vdW-DF3-opt1 gives a lead substitutional on titanium in Ba₂TiNbO₆ (Fm3̄m) (1 in 4) (remark: doubtful: it includes the strain energy of another functional's geometry) a substitution energy E_sub of 7.1 eV.

HSE predicts that Pd substituting for Al (site 1 of 2) in D022 VAl3 (I4/mmm) (1 in 27) has a substitution energy E_sub of 0.6 eV.

HSE gives an iron substitutional on nickel (site 1 of 2) in Zr₂Ni₂P₃ (P1̄) (1 in 8) (remark: doubtful: it includes the strain energy of another functional's geometry) a substitution energy E_sub of 1.9 eV.

HSE predicts that a lanthanum substitutional on calcium in CaC₆ (P6₃/mmc) (1 in 8) (remark: doubtful) has a substitution energy E_sub of -0.6 eV.

rev-vdW-DF2 gives an arsenic substitutional on silicon (9-fold site) in Y₃Pt₂Si₃ (Cmcm) (1 in 18) (remark: doubtful: it includes the strain energy of another functional's geometry) a substitution energy E_sub of -0.5 eV.

MACE-MPA-0 (machine-learned potential) predicts that a cobalt substitutional on gallium (6-fold site) in a sheet of Ga₂S₃ (1 in 16) has a substitution energy E_sub of 1.0 eV.

revTPSS gives a molybdenum substitutional on aluminum in D03-ordered Fe₃Al (1 in 8) (remark: doubtful: it includes the strain energy of another functional's geometry) a substitution energy E_sub of 0.9 eV.

r2SCAN+rVV10 gives an yttrium substitutional on tungsten in delta-WN (P6̄m2) (1 in 18) (remark: doubtful: the cells may differ in a second way, such as a distortion that only some of them made, so their differences needn't come from the stated change) a substitution energy E_sub of -3.3 eV.

HSE gives V substituting for In in chalcopyrite AgInSe2 (I-42d) (1 in 8) (remark: doubtful: it includes the strain energy of another functional's geometry) a substitution energy E_sub of -0.6 eV.

optPBE-vdW predicts that a platinum substitutional on manganese in Ca₂MnSbO₆ (P2₁/m) (1 in 4) (remark: not the ground state; doubtful: it includes the strain energy of another functional's geometry) has a substitution energy E_sub of 4.1 eV.

HSE gives a nitrogen substitutional on sulfur (site 2 of 3) in Pb₂SSe (Pm) (1 in 6) (remark: doubtful) a substitution energy E_sub of 4.1 eV.

r²SCAN predicts that a lithium substitutional on gallium (site 1 of 2) in BaSrGa₂Al₂ (P4mm) (1 in 8) has a substitution energy E_sub of 1.5 eV.